Q: What does r2SCAN give for Tb2ZnS4 (Pnma)?
A: The cell volume per atom is 24.2 A^3/atom.

Q: What does r2SCAN give for Ba16O15(O2) (I4/mmm)?
A: The cell volume per atom is 21.0 A^3/atom.

Q: What does r²SCAN+rVV10 give for Tl2In2SiS6 (I4/mcm)?
A: The cell volume per atom is 25.9 A^3/atom.

Task: estimate the r²SCAN+rVV10 result for BaZn3S4 (P3121).
Answer: cell volume per atom 22.3 A^3/atom

Q: What does r2SCAN give for Ce3C2N (P-3m1)?
A: The cell volume per atom is 17.1 A^3/atom.

Q: What does r2SCAN give for K2NiF4-type Ba2RuO4?
A: The cell volume per atom is 15.3 A^3/atom.

Q: What does r²SCAN+U give for Cu5AuGe5BO18 (P1)?
A: The cell volume per atom is 16.4 A^3/atom.

Q: What does r2SCAN give for Na4Nb2S11 (C2)?
A: The cell volume per atom is 27.1 A^3/atom.